Computed values

- MoNbSe₄ (space group Pmmn, orthorhombic): r2SCAN+rVV10 barrier height for layer gliding 1.80 meV/Å^2, interlayer sliding barrier (at the harder gap if there are two) 1.80 meV/Å^2
- Nb2PtTe6 (space group C2/m): vdW-DF-cx barrier height for layer gliding 7.82 meV/Å^2, interlayer sliding barrier (at the harder gap if there are two) 7.82 meV/Å^2